Calculated properties

With ωB97M(2)//PBE0-D3(BJ), we obtain for the gas-phase reaction Rh(acac)(cod) → Rh(CH3)(cod) + CH3C(O)CHCO (acac: acetylacetonate, cod: 1,5-cyclooctadiene) (remark: not checked against measurements) a ΔHr(T = 298 K) of 313.5 kJ/mol. With ωB97M-V//PBE0-D3(BJ), we obtain for the gas-phase reaction Zn(OMe)2 + HF → ZnF(OMe) + MeOH (remark: not checked against measurements) a 298 K reaction enthalpy of -38.3 kJ/mol, a Gibbs free energy change of the reaction at 298 K and 1 bar of -43 kJ/mol, a Gibbs free energy change of the reaction at 500 K and 1 bar of -47 kJ/mol and a Gibbs free energy change of the reaction at 700 K and 1 bar of -52 kJ/mol. Calculations on the gas-phase reaction Ni(CH2CHCH2)Cp → Ni(CH2CHCH2) + Cp with ωB97M-V//PBE0-D3(BJ) (remark: not checked against measurements; unsure, as CCSD(T) disagrees) yield a ΔHr(T = 298 K) of 368.1 kJ/mol. With r2SCAN-D4//PBE0-D3(BJ), we obtain for the gas-phase reaction NiF2 + H2 → NiHF + HF (remark: not checked against measurements) a 298 K reaction enthalpy of 100.9 kJ/mol. With ωB97M(2)//PBE0-D3(BJ), we obtain for the gas-phase reaction InCl2(NiPr2) → InHCl2 + iPrN=CMe2 (remark: not checked against measurements) a 298 K reaction enthalpy of 80.5 kJ/mol. Calculations on MoO2F2 + CH3OH → MoO2(CH3O)F + HF (gas-phase protonolysis) with ωB97M-V//ωB97X-D3(BJ) (remark: this method missed its lab check on transition metals' reaction enthalpies) yield a ΔHr(T = 298 K) of 6.4 kJ/mol, a reaction Gibbs energy ΔrG at 100 °C and 1 bar of 9.1 kJ/mol, a reaction Gibbs energy ΔrG at 200 °C and 1 bar of 10.3 kJ/mol, a reaction Gibbs energy ΔrG at 300 °C and 1 bar of 11.5 kJ/mol and a reaction Gibbs energy ΔrG at 400 °C and 1 bar of 12.7 kJ/mol. With CCSD(T)//PBE0-D3(BJ), we obtain for the gas-phase reaction Si(OEt)4 → SiH(OEt)3 + MeCHO (remark: not checked against measurements) a 298 K reaction enthalpy of 186.0 kJ/mol. With ωB97M(2)//PBE0-D3(BJ), we obtain for the gas-phase reaction cyclo[CH2CHCHCH2CHCHCHCH] → cyclo[CCCH2CHCHCH2CHCH] + H2 (remark: not checked against measurements) a ΔHr(T = 298 K) of 221.8 kJ/mol. Calculations on the gas-phase reaction CH3C(O)NCH2 → CH2CO + CH2NH with PBE0-D3(BJ) (remark: not checked against measurements) yield a ΔHr(T = 298 K) of 128.0 kJ/mol and a ΔrS at 298 K, 1 bar of 149 J/(mol K). With optB88-vdW//PBE0-D3(BJ), we obtain for the gas-phase reaction CH3C(CH3)2CH3 → CH3C(CH3)CH3 + CH3 a ΔHr(T = 298 K) of 342.0 kJ/mol. Calculations on the gas-phase reaction cyclo[CH(CH2CH3)CH2CH2CH2CH2CH2] → cyclo[C(CHCH3)CH2CH2CH2CH2CH2] + H2 with r2SCAN+rVV10//PBE0-D3(BJ) (remark: not checked against measurements) yield a ΔHr(T = 298 K) of 116.8 kJ/mol. With CCSD(T)//ωB97X-D3(BJ), we obtain for the gas-phase reaction CH3CH2OH + cyclo[OSiH2OSiH2OSiH2] → CH3CH2OSiH2OSiH2OSiH2OH (second reactant: a molecular model of a siloxane ring of three Si; surface modeled: silica) (remark: not checked against measurements) a ΔHr(T = 298 K) of -29.8 kJ/mol. With ωB97M-V//PBE0-D3(BJ), we obtain for the gas-phase reaction RhF3 + SiH4 → RhHF2 + SiH3F (remark: not checked against measurements; unsure, as CCSD(T) disagrees) a 298 K reaction enthalpy of -204.4 kJ/mol, a Gibbs free energy change of the reaction at 298 K and 1 bar of -207 kJ/mol, a Gibbs free energy change of the reaction at 500 K and 1 bar of -209 kJ/mol and a Gibbs free energy change of the reaction at 700 K and 1 bar of -211 kJ/mol. Calculations on the addition channel of the gas-phase MoO2Cl2 + SiH2Cl2 reaction leading to MoO(SiH2ClO)Cl3 with PBE0-D3(BJ)//ωB97X-D3(BJ) (remark: not checked against measurements) yield a ΔHr(T = 298 K) of -19.8 kJ/mol. With PBE0-D3(BJ), we obtain for the gas-phase reaction Cu(hfac)(vtms) + HF → CuF(vtms) + Hhfac (hfac: hexafluoroacetylacetonato, vtms: vinyltrimethylsilane) (remark: not checked against measurements) a 298 K reaction enthalpy of 89.1 kJ/mol and a molar reaction entropy Δ_rS_m at 298 K and 1 bar of 58 J/(mol K). With CCSD(T)//PBE0-D3(BJ), we obtain for the gas-phase reaction ZnH(NiPr2) → ZnH(NHiPr) + propene (remark: not checked against measurements) a 298 K reaction enthalpy of 79.3 kJ/mol.